Computed values

We ran r²SCAN+rVV10 on the band of the symmetric N-H stretch of weakly hydrogen-bonded NH2 bonded to Si (one mode per cell) at the reacting site after the step N-HfCl3* + N2H4 → N-HfCl2(NHNH2)* + HCl (earlier: HfCl4 binds at N-H and loses Cl as HCl) on β-Si3N4(0001) surface terminated with 6.0 NH2 and 6.0 NH per nm² (1.5 nm² cell) (remark: not checked against measurements; the product may have lower forms) and found that its per-cell infrared absorption intensity for light polarized normal to the surface is 4.5 km/mol.

We ran GGA-PBEsol on the band of the C-H stretch of CH3 bonded to C (mixed with the antisymmetric C-H stretch of CH2 bonded to C and Zn; one mode per cell) at the reacting site after the step Hf-O-H* + ZnEt2 → Hf-O-ZnEt* + C2H6 (earlier: HfCl4 binds at O-H and loses Cl as HCl, then H2O replaces the grafted group's Cl with OH, releasing HCl (three times)) on hydroxylated α-cristobalite SiO2(101) (single silanols, 4.9 OH/nm²) (1.6 nm² cell) (remark: not checked against measurements; another conformer than in r2SCAN+rVV10; the product may have lower forms; rough, from few k-points) and found that its IIR per cell (in-plane, x + y) is 2.1 km/mol.

We ran GGA-PBEsol on the band of the O-H stretch of hydrogen-bonded OH bonded to two Al (the lower in wavenumber of 2 such; one mode per cell) on a-Al2O3 surface at a coverage of 7.2 OH/nm² (1.1 nm² cell) (remark: not checked against measurements; one small patch, and a learned potential made the glass; rough, from few k-points) and found that its IIR per cell (in-plane, x + y) is 1400 km/mol.

When the band of the rock of SiH3 bonded to Si (2 modes per cell) at the reacting site after the step Si2H6(g) → Si2H5* + H* (at two bonded surface atoms (bare Si and bare Ge)) on otherwise H-passivated (110) surface of Si (1.3 nm² cell) is calculated with r²SCAN+rVV10 (remark: not checked against measurements; the product may have lower forms), the per-cell infrared absorption intensity for light polarized normal to the surface is 9.8 km/mol.